Computed values

Crystal  Space group  Theory  VB1–VB2 splitting in the spin channel of the VBM [eV]
O<sub>3</sub>RbRuSr  C2/m, #12  r2SCAN meta-GGA  0.06
Ba<sub>7</sub>EuIr<sub>2</sub>O<sub>12</sub>  R32, #155  r2SCAN meta-GGA  0.00